First-principles data

LAK on r2SCAN geometries gives an O vacancy (charge +1; the missing O was bonded to 2 Ga and 1 Zn; nearest metals Ga at 1.8 Å, Ga at 2.0 Å, Zn at 2.6 Å, Zn at 3.0 Å and Zn at 3.4 Å) in amorphous oxide of Ga and Zn in the atomic ratio 1:5 (remark: not checked against measurements; a learned potential made the glass; this form is never the stable one in HSE06) an In, Ga and H hyperfine-induced ESR width (SD of the full spectrum about its centre) of 38.5 mT, an overall ESR hyperfine broadening from In, Ga and H nuclei (standard deviation σ, single dominant nucleus excluded) of 21.6 mT and a spin participation ratio (as a fraction of a cell of about 150 atoms) of 0.069.

LAK on r2SCAN geometries gives an O vacancy holding two H (charge +1; as H2; the missing O was bonded to 3 Ga; nearest metals Ga at 1.8 Å, Ga at 2.2 Å, Ga at 2.3 Å, Ga at 3.3 Å and In at 3.4 Å) in amorphous In-Ga oxide (In:Ga = 1:1) (remark: not checked against measurements; a learned potential made the glass; it may ionize in a larger cell; this form is never the stable one in HSE06) an In, Ga and H hyperfine-induced ESR width (SD of the full spectrum about its centre) of 129.1 mT, an overall ESR hyperfine broadening from In, Ga and H nuclei (standard deviation σ, single dominant nucleus excluded) of 57.8 mT and a spin participation ratio (as a fraction of a cell of about 180 atoms) of 0.054.

r2SCAN gives an O vacancy holding one H (charge 0; as H on metal; the missing O was bonded to 2 In and 1 Zn; nearest metals In at 1.8 Å, In at 1.9 Å, Zn at 2.2 Å, Zn at 2.5 Å and In at 3.5 Å) in amorphous InGaZnO4 of low density (5.24 g/cm³) (remark: not checked against measurements; a learned potential made the glass; this form is never the stable one in HSE06) an In, Ga and H hyperfine-induced ESR width (SD of the full spectrum about its centre) of 284.3 mT, an overall ESR hyperfine broadening from In, Ga and H nuclei (standard deviation σ, single dominant nucleus excluded) of 65.1 mT and a spin participation ratio (as a fraction of a cell of about 170 atoms) of 0.055.

r2SCAN predicts that an O vacancy (charge +1; the missing O was bonded to 2 In and 1 Zn; nearest metals In at 2.0 Å, In at 2.1 Å, Zn at 2.3 Å, Zn at 2.9 Å and Ga at 3.6 Å) in amorphous 2:1:2 indium-gallium-zinc oxide (remark: not checked against measurements; a learned potential made the glass; it may ionize in a larger cell; this form is never the stable one in HSE06) has an In, Ga and H hyperfine-induced ESR width (SD of the full spectrum about its centre) of 198.8 mT, an overall ESR hyperfine broadening from In, Ga and H nuclei (standard deviation σ, single dominant nucleus excluded) of 75.6 mT and a spin participation ratio (as a fraction of a cell of about 160 atoms) of 0.100.